[DFT-PBE] cubic Laves phase LaRu2: ρ_calc = 9.88 g/cm³, E_coh per atom = 6.00 eV atom⁻¹, electronic density of states at the Fermi level N(E_F) = 1.30 per eV per atom
[r2SCAN+rVV10] Bi2O2Te (bismuth oxytelluride) (space group No. 139): ρ_calc = 9.58 g/cm³, energy above the lowest-energy combination of other phases = -32 meV/atom, E_coh per atom = 3.68 eV atom⁻¹